Calculated properties

Calculations on Ti3Co2Cu3 in P-62m with BLYP yield a density of electronic states g(E) within roughly 0.2 eV on either side of the Fermi level of 0.659 states/eV per atom.
Calculations on BaMgCu in P4/nmm, no. 129 with GGA-PBEsol yield a density of electronic states g(E) within roughly 0.2 eV on either side of the Fermi level of 0.755 states/eV per atom, an arithmetic mean of the Voigt and Reuss shear moduli of 10.96 GPa, an E_Hill of 27.73 GPa, a C11 of 41.76 GPa, a C12 of 17.37 GPa and a C13 of 14.55 GPa.
With GGA-PBEsol, we obtain for Nb2MoIr in Fm-3m a density of electronic states g(E) within roughly 0.2 eV on either side of the Fermi level of 0.849 states/eV per atom, an average Fermi velocity of 4.032 10⁵ m/s, an arithmetic mean of the Voigt and Reuss shear moduli of 99.64 GPa, an E_Hill of 264.9 GPa, a C11 of 387.2 GPa and a C12 of 194.5 GPa.
Calculations on MoFeGa in I4mm, no. 107 with DFT-LDA (remark: doubtful) yield a density of electronic states g(E) within roughly 0.2 eV on either side of the Fermi level of 0.745 states/eV per atom and an average Fermi velocity of 2.999 10⁵ m/s.
Calculations on Sr2MnReO6 in Fm-3m, no. 225 (P = 16 GPa) with LAK yield a density of electronic states g(E) within roughly 0.2 eV on either side of the Fermi level of 0.814 states/eV per atom, a spin polarization near the Fermi level of 51.03 % and a max. atomic spin moment ms of 2.142 μ_B.
With LAK, we obtain for ordered Ti2PdSi1.5Ge0.5 in Amm2, no. 38 a density of electronic states g(E) within roughly 0.2 eV on either side of the Fermi level of 0.476 states/eV per atom.
Calculations on Sn4HgSeTe4 in I4mm, no. 107 (+4.5% shear deformation between [110] and [001]) with BEEF-vdW yield a density of electronic states g(E) within roughly 0.2 eV on either side of the Fermi level of 0.291 states/eV per atom.
With r2SCAN+D3(BJ), we obtain for Nb2GeSe2 in R-3m, no. 166 (-3.6% [1-100] uniaxial strain, lateral dimensions fixed) (remark: doubtful: the average over energy may be far from the value at the Fermi level itself, and can even change the other way) a density of electronic states g(E) within roughly 0.2 eV on either side of the Fermi level of 0.533 states/eV per atom.
Calculations on IrIn4 in Im-3m, no. 229 (cell parameters taken from CoIn4) with PBEsol+SOC yield a density of electronic states g(E) within roughly 0.2 eV on either side of the Fermi level of 0.743 states/eV per atom.
Calculations on V4WRu in P4/mmm, no. 123 with MS0 yield a density of electronic states g(E) within roughly 0.2 eV on either side of the Fermi level of 0.578 states/eV per atom.
Calculations on Pd3Co4Ni in Pm with r²SCAN yield a density of electronic states g(E) within roughly 0.2 eV on either side of the Fermi level of 0.811 states/eV per atom, a spin polarization near the Fermi level of -68.68 % and a max. atomic spin moment ms of 2.091 μ_B.
With HSEsol+SOC, we obtain for Ba3C in Cmme, no. 67 a density of electronic states g(E) within roughly 0.2 eV on either side of the Fermi level of 1.103 states/eV per atom.
Calculations on NiSi in Pmmn (+1.8% shear strain between [010] and [100]) with GGA-PBEsol yield a density of electronic states g(E) within roughly 0.2 eV on either side of the Fermi level of 0.279 states/eV per atom, an average Fermi velocity of 5.825 10⁵ m/s, a ΔE vs. the undeformed cell of 1.490 meV per atom and a shear stress component of 2.342 GPa.
With HSE, we obtain for AgAuSn in F-43m a density of electronic states g(E) within roughly 0.2 eV on either side of the Fermi level of 0.324 states/eV per atom and an average Fermi velocity of 12.86 10⁵ m/s.
With DFT-LDA, we obtain for TaMnNi5Rh in Pmmm, no. 47 (uniaxially strained by -1.6% along [010]) a density of electronic states g(E) within roughly 0.2 eV on either side of the Fermi level of 0.823 states/eV per atom, a spin polarization near the Fermi level of 12.86 % and a max. atomic spin moment ms of 3.180 μ_B.
With GGA-PBEsol, we obtain for Ti3RuZn2 in P4/mmm, no. 123 (uniaxially strained by +3% along [001]) a density of electronic states g(E) within roughly 0.2 eV on either side of the Fermi level of 0.484 states/eV per atom, a ΔE vs. the undeformed cell of 3.272 meV per atom and a uniaxial stress (+ tensile, − compressive) of 2.493 GPa.
Calculations on Ni3In in P63/mmc, no. 194 (uniaxially strained by -0.8% along [0001]) with GGA-PBEsol yield a density of electronic states g(E) within roughly 0.2 eV on either side of the Fermi level of 1.095 states/eV per atom, a spin polarization near the Fermi level of -37.91 %, a max. atomic spin moment ms of 0.175 μ_B, a ΔE vs. the undeformed cell of 0.496 meV per atom and a uniaxial stress (+ tensile, − compressive) of -1.944 GPa.
Calculations on Ba2PtO2F2 in I4/mmm with GGA-PBEsol yield a density of electronic states g(E) within roughly 0.2 eV on either side of the Fermi level of 0.429 states/eV per atom.
Calculations on CuBrI in Cmc21, no. 36 (P = 4 GPa) with PBEsol+D3(BJ) yield a density of electronic states g(E) within roughly 0.2 eV on either side of the Fermi level of 1.339 states/eV per atom.
With DFT-LDA, we obtain for Hf2NbSe2Te4 in P3m1 a density of electronic states g(E) within roughly 0.2 eV on either side of the Fermi level of 0.395 states/eV per atom.
With r²SCAN, we obtain for MgVCl6 in R-3, no. 148 a density of electronic states g(E) within roughly 0.2 eV on either side of the Fermi level of 0.547 states/eV per atom, a spin polarization near the Fermi level of 100 % and a max. atomic spin moment ms of 1.188 μ_B.
With HSE06+D3(BJ), we obtain for NbPt2SSe5 in P3m1, no. 156 (P = 3 GPa) a density of electronic states g(E) within roughly 0.2 eV on either side of the Fermi level of 0.215 states/eV per atom.
Calculations on ordered FeSCl0.5I0.5 in Pmm2, no. 25 with vdW-DF-C09 yield a density of electronic states g(E) within roughly 0.2 eV on either side of the Fermi level of 1.417 states/eV per atom, a spin polarization near the Fermi level of -86.16 % and a max. atomic spin moment ms of 0.875 μ_B.
With r²SCAN, we obtain for Ti2FeCoSb2 in R3m (remark: doubtful) a density of electronic states g(E) within roughly 0.2 eV on either side of the Fermi level of 0.480 states/eV per atom, a spin polarization near the Fermi level of -87.73 % and a max. atomic spin moment ms of 1.853 μ_B.